Calculated properties

- calcium zinc silicide (CaZnSi) in No. 129: DFT (PBEsol) (remark: without LO-TO splitting) highest optical phonon frequency at Γ 267 cm⁻¹